Compound & System & Method & Remark & Smallest of the three pseudocubic lattice parameters [Å] & Middle pseudocubic lattice parameter [Å] & Pseudocubic long-axis length [Å] \\
\hline
Tm-substituted Pbca ZrO$_{2}$ (antipolar orthorhombic), Tm/(all cations) = 6.25%, compensating O vacancy site fraction = 1.56% & zero stress, one Zr$_{30}$Tm$_{2}$O$_{63}$ special quasirandom structure (SQS) & r²SCAN & not checked against measurements & 5.059 & 5.124 & 5.278 \\
antipolar orthorhombic (Pbca) HfO2 with Al on 6.25% of the cation sites and Ta on 6.25% of the cation sites & clamped to the polar phase's (001) plane at +2% biaxial strain, in its own lowest orientation, one quasi-random Hf28Al2Ta2O64 cell & LDA & not checked against measurements & 4.837 & 5.040 & 5.282 \\
antipolar orthorhombic (Pbca) ZrO2 with N on 1.56% of the anion sites and F on 1.56% of the anion sites & fully relaxed Zr$_{32}$O$_{62}$NF supercell & LDA & not checked against measurements & 4.992 & 5.040 & 5.210 \\
orthorhombic antipolar HfO$_{2}$ (space group No. 61, Pbca) containing silicon on 3.12% and cerium on 3.12% of its cation sites & zero stress, one Hf$_{30}$SiCeO$_{64}$ special quasirandom structure (SQS) & r2SCAN+rVV10 & not checked against measurements & 4.996 & 5.060 & 5.213 \\
antipolar orthorhombic (Pbca) Hf0.25Zr0.75O2 with Y on 12.5% of the cation sites and compensating vacancies on 3.12% of the O sites & stress-free, one quasi-random Zr21Hf7Y4O62 cell & r2SCAN+rVV10 & - & 5.072 & 5.135 & 5.265 \\
germanium and tin co-doped tetragonal-phase ZrO$_{2}$ (P42/nmc), at 3.12% and 3.12% of cation sites, respectively & zero stress, one Zr$_{30}$GeSnO$_{64}$ special quasirandom structure (SQS) & HSE06 & not checked against measurements & 5.070 & 5.072 & 5.216 \\
polar Pca2₁ Hf$_{0.5}$Zr$_{0.5}$O$_{2}$ containing Er on 6.25% of cation sites together with compensating O-site vacancies on 1.56% of O sites & on a (111) polar-phase template at -2% epitaxial strain, in its own energetically favored orientation, one Hf$_{15}$Zr$_{15}$Er$_{2}$O$_{63}$ quasirandom configuration & LDA & not checked against measurements & 4.987 & 5.014 & 5.156 \\
orthorhombic antipolar HfO$_{2}$ (space group No. 61, Pbca) containing strontium on 6.25% and tantalum on 12.5% of its cation sites & zero stress, one Hf$_{26}$Ta$_{4}$Sr$_{2}$O$_{64}$ special quasirandom structure (SQS) & LDA & not checked against measurements & 4.967 & 5.018 & 5.192 \\
orthorhombic antipolar HfO$_{2}$ (space group No. 61, Pbca) containing scandium on 6.25% and phosphorus on 6.25% of its cation sites & zero stress, one Hf$_{28}$Sc$_{2}$P$_{2}$O$_{64}$ special quasirandom structure (SQS) & PBEsol & not checked against measurements & 5.014 & 5.063 & 5.190 \\
polar Pca2₁ HfO$_{2}$ containing Gd on 12.5% of cation sites together with compensating O-site vacancies on 3.12% of O sites & on a (111) polar-phase template at -2% epitaxial strain, in its own energetically favored orientation, one Hf$_{28}$Gd$_{4}$O$_{62}$ quasirandom configuration & r2SCAN+rVV10 & not checked against measurements & 5.053 & 5.090 & 5.209 \\
polar Pca2₁ Hf$_{0.5}$Zr$_{0.5}$O$_{2}$ containing Ba on 3.12% of cation sites together with compensating O-site vacancies on 1.56% of O sites & on a (001) polar-phase template at -3% epitaxial strain, in its own energetically favored orientation, one Zr$_{16}$Hf$_{15}$BaO$_{63}$ quasirandom configuration & r2SCAN+rVV10 & not checked against measurements & 4.891 & 5.114 & 5.326 \\
non-polar orthorhombic (Pbcn) HfO2 with Be on 3.12% of the cation sites and compensating vacancies on 1.56% of the O sites & clamped to the polar phase's (001) plane at 0% biaxial strain, in its own lowest orientation, one quasi-random Hf31BeO63 cell & r²SCAN & not checked against measurements & 5.045 & 5.248 & 5.617 \\
La-substituted Pbca HfO$_{2}$ (antipolar orthorhombic), La/(all cations) = 6.25%, compensating O vacancy site fraction = 1.56% & on a (001) polar-phase template at -3% epitaxial strain, in its own energetically favored orientation, one Hf$_{30}$La$_{2}$O$_{63}$ quasirandom configuration & PBEsol & not checked against measurements & 4.892 & 5.101 & 5.296 \\
HfO$_{2}$ with the monoclinic P21/c structure, Ho acceptors on 6.25% of the cation sublattice, O-site vacancies (1.56%) providing charge compensation & zero stress, one Hf$_{30}$Ho$_{2}$O$_{63}$ special quasirandom structure (SQS) & PBEsol & not checked against measurements & 5.131 & 5.184 & 5.296 \\
antipolar orthorhombic (Pbca) ZrO2 with Mg on 6.25% of the cation sites and Mo on 6.25% of the cation sites & stress-free, one quasi-random Zr28Mg2Mo2O64 cell & r2SCAN+rVV10 & not checked against measurements & 5.008 & 5.070 & 5.236 \\
Hf$_{0.25}$Zr$_{0.75}$O$_{2}$ in the tetragonal P42/nmc structure with Ga replacing 6.25% of the cations, charge-balanced by vacancies on 1.56% of the O sites & zero stress, one Zr$_{23}$Hf$_{7}$Ga$_{2}$O$_{63}$ special quasirandom structure (SQS) & HSE06 & not checked against measurements & 5.061 & 5.062 & 5.193 \\
tetragonal (P42/nmc) HfO2 with Lu on 6.25% of the cation sites and compensating vacancies on 1.56% of the O sites & clamped to the polar phase's (001) plane at +2% biaxial strain, in its own lowest orientation, one quasi-random Hf30Lu2O63 cell & LDA & not checked against measurements; the tetragonal cell is distorted, and is tetragonal only on average & 5.019 & 5.087 & 5.292 \\
polar orthorhombic (Pca21) Hf0.5Zr0.5O2 with N on 3.12% of the anion sites and compensating vacancies on 1.56% of the O sites & clamped to the polar phase's (001) plane at -2% biaxial strain, in its own lowest orientation, one quasi-random Hf16Zr16O61N2 cell & PBEsol & not checked against measurements & 4.935 & 5.134 & 5.263 \\
antipolar orthorhombic (Pbca) Hf0.5Zr0.5O2 with Lu on 6.25% of the cation sites and compensating vacancies on 1.56% of the O sites & clamped to the polar phase's (001) plane at +2% biaxial strain, in its own lowest orientation, one quasi-random Hf15Zr15Lu2O63 cell & r²SCAN & not checked against measurements & 4.964 & 5.163 & 5.377 \\
S-for-anion substituted P42/nmc HfO$_{2}$, 1.56% of the anion sites & fully relaxed Hf$_{32}$O$_{63}$S supercell & r²SCAN & not checked against measurements; the tetragonal cell is distorted, and is tetragonal only on average & 5.128 & 5.132 & 5.323 \\
polar Pca2₁ ZrO$_{2}$ containing Ga on 12.5% of cation sites together with compensating O-site vacancies on 3.12% of O sites & on a (001) polar-phase template at +2% epitaxial strain, in its own energetically favored orientation, one Zr$_{28}$Ga$_{4}$O$_{62}$ quasirandom configuration & r2SCAN+rVV10 & not checked against measurements; the best-oriented polar phase is strongly distorted & 4.987 & 5.144 & 5.367 \\
monoclinic P21/c HfO$_{2}$ with 1.56% anion-site C doping and 1.56% of O sites vacant for charge compensation & fully relaxed Hf$_{32}$CO$_{62}$ supercell & r2SCAN+rVV10 & not checked against measurements & 5.103 & 5.178 & 5.284 \\
antipolar orthorhombic (Pbca) Hf0.5Zr0.5O2 with Se on 6.25% of the anion sites & zero stress, one Hf$_{16}$Zr$_{16}$O$_{60}$Se$_{4}$ special quasirandom structure (SQS) & r2SCAN+rVV10 & not checked against measurements; the antipolar phase is strongly distorted & 5.115 & 5.129 & 5.318 \\
antipolar orthorhombic (Pbca) ZrO2 with Sc on 12.5% of the cation sites and compensating vacancies on 3.12% of the O sites & clamped to the polar phase's (111) plane at -2% biaxial strain, in its own lowest orientation, one quasi-random Zr28Sc4O62 cell & LDA & not checked against measurements & 4.949 & 5.023 & 5.136 \\
oxygen-deficient HfO$_{2}$ in the antipolar Pbca phase, with 3.12% of oxygen sites empty and no charge compensation & clamping: polar-phase (111) plane at +2% biaxial strain, orientation: lowest in energy for this phase, cell: Hf$_{32}$O$_{62}$ & r²SCAN & not checked against measurements & 5.061 & 5.081 & 5.277 \\
antipolar Pbca polymorph of ZrO$_{2}$ containing 6.25% yttrium in its cation sublattice and 3.12% hydrogen in its anion sublattice & zero stress, one Zr$_{30}$Y$_{2}$O$_{62}$H$_{2}$ special quasirandom structure (SQS) & r²SCAN & not checked against measurements & 5.058 & 5.118 & 5.278 \\
antipolar orthorhombic (Pbca) Hf0.5Zr0.5O2 with Tb on 18.8% of the cation sites and compensating vacancies on 4.69% of the O sites & stress-free, one quasi-random Hf13Zr13Tb6O61 cell & r2SCAN+rVV10 & not checked against measurements; the antipolar phase is strongly distorted; a more distorted form of the stress-free antipolar phase is lower & 5.116 & 5.143 & 5.231 \\
HfO$_{2}$ in the tetragonal P42/nmc structure with Nd replacing 6.25% of the cations, charge-balanced by vacancies on 1.56% of the O sites & on a (001) polar-phase template at -2% epitaxial strain, in its own energetically favored orientation, one Hf$_{30}$Nd$_{2}$O$_{63}$ quasirandom configuration & LDA & not checked against measurements; the tetragonal cell is distorted, and is tetragonal only on average & 4.900 & 5.101 & 5.102 \\
yttrium and vanadium co-doped tetragonal-phase HfO$_{2}$ (P42/nmc), at 6.25% and 6.25% of cation sites, respectively & zero stress, one Hf$_{28}$Y$_{2}$V$_{2}$O$_{64}$ special quasirandom structure (SQS) & LDA & not checked against measurements; the tetragonal cell is distorted, and is tetragonal only on average & 5.016 & 5.041 & 5.110 \\
Ca-substituted Pbca Hf$_{0.5}$Zr$_{0.5}$O$_{2}$ (antipolar orthorhombic), Ca/(all cations) = 6.25%, compensating O vacancy site fraction = 3.12% & on a (001) polar-phase template at 0% epitaxial strain, in its own energetically favored orientation, one Hf$_{15}$Zr$_{15}$Ca$_{2}$O$_{62}$ quasirandom configuration & r²SCAN & not checked against measurements & 5.056 & 5.107 & 5.272 \\
Gd-substituted Pbca HfO$_{2}$ (antipolar orthorhombic), Gd/(all cations) = 6.25%, compensating O vacancy site fraction = 1.56% & on a (001) polar-phase template at -2% epitaxial strain, in its own energetically favored orientation, one Hf$_{30}$Gd$_{2}$O$_{63}$ quasirandom configuration & r2SCAN+rVV10 & not checked against measurements & 4.936 & 5.146 & 5.254 \\
Al-substituted Pbca Hf$_{0.25}$Zr$_{0.75}$O$_{2}$ (antipolar orthorhombic), Al/(all cations) = 12.5%, compensating O vacancy site fraction = 3.12% & zero stress, one Zr$_{21}$Hf$_{7}$Al$_{4}$O$_{62}$ special quasirandom structure (SQS) & PBEsol & not checked against measurements & 4.999 & 5.040 & 5.162 \\